{"compound": "InGa4Bi", "system": "(11-20) film, about 7 Å thick", "method": "LDA", "WF [eV]": 4.26}
{"compound": "hexagonal PdNi5", "space_group": "P-62m, hexagonal", "system": "(10-10) surface, 15.1 Å thick film", "method": "HSE12s", "remark": "doubtful", "WF [eV]": 4.05}